First-principles data

According to PET-MAD-S 1.6 (machine-learned potential), Pb₂Cd₂Se₂TeS (P4/mmm, tetragonal) has a lowest optical phonon at the zone centre (negative if imaginary) of -41.48 cm⁻¹.